According to r2SCAN+U, orthorhombic NaNiB₃O₇ (No. 67) has an enthalpy of formation of -2.12 eV atom⁻¹.
According to DFT-HSE06, hexagonal RaSn₃O₄ (No. 190) has an enthalpy of formation of -1.65 eV atom⁻¹.